Simulation summary

- zinc-blende GaAs (F-43m), Cr on Ga's site, charge 0, spin 3/2, about C3v symmetry, nucleus: As with 4 Ga at 2.45 Å, 6.14 Å from the atom with the most spin, mean of 3 alike: DD-PBE0 on HSE06 geometries quadrupole coupling constant e²qQ/h of ⁷⁵As -3.60 MHz, Voronoi spin population of the atom 0.003 electrons